BaSr4Ir (C2/m, monoclinic) by r2SCAN meta-GGA => resistivity × MFP, worst axis 73.5 ×10⁻¹⁶ Ω m², current spin polarization -12 %
Ba3Ag9Au2 (Immm, orthorhombic) by r2SCAN meta-GGA => resistivity × MFP, worst axis 26.3 ×10⁻¹⁶ Ω m²
Hf2Co2Ag (P4/mbm) by r2SCAN meta-GGA => resistivity × MFP, worst axis 17.7 ×10⁻¹⁶ Ω m²
Ca2PtGe3 (Fmmm, orthorhombic) by r2SCAN meta-GGA => resistivity × MFP, worst axis 42.7 ×10⁻¹⁶ Ω m²
Ag3Te (I4/mmm) by r2SCAN meta-GGA => resistivity × MFP, worst axis 43.1 ×10⁻¹⁶ Ω m²
Co2Ge3 (C2/c) by r2SCAN meta-GGA => resistivity × MFP, worst axis 97.5 ×10⁻¹⁶ Ω m²
Zr4GeC3 (P6_3/mmc, hexagonal) by r2SCAN meta-GGA => resistivity × MFP, worst axis 20.6 ×10⁻¹⁶ Ω m²
IrGe2 (Cmce, orthorhombic) by r2SCAN meta-GGA => resistivity × MFP, worst axis 30.0 ×10⁻¹⁶ Ω m²
CaAu2Ga (R-3m, rhombohedral) by r2SCAN meta-GGA => resistivity × MFP, worst axis 20.2 ×10⁻¹⁶ Ω m²
Ti5Nb5Si6 (Amm2, orthorhombic) by r2SCAN meta-GGA => resistivity × MFP, worst axis 41.7 ×10⁻¹⁶ Ω m²
V6CrFe (C2/m) by r2SCAN meta-GGA => resistivity × MFP, worst axis 14.3 ×10⁻¹⁶ Ω m²
Mg4Ir2SnGe (P-6m2) by r2SCAN meta-GGA => resistivity × MFP, worst axis 56.2 ×10⁻¹⁶ Ω m²
La3Au2Ga3 (Cmcm, orthorhombic) by r2SCAN meta-GGA => resistivity × MFP, worst axis 32.4 ×10⁻¹⁶ Ω m²
YMo2Ge2C (P4/mmm, tetragonal) by r2SCAN meta-GGA => resistivity × MFP, worst axis 17.7 ×10⁻¹⁶ Ω m²
ScFeNiSi2 (I-4m2) by r2SCAN meta-GGA => resistivity × MFP, worst axis 16.4 ×10⁻¹⁶ Ω m²
Cu2Sb-type MnAlGe (P4/nmm, tetragonal) by r2SCAN meta-GGA => resistivity × MFP, worst axis 20.7 ×10⁻¹⁶ Ω m², current spin polarization 43 %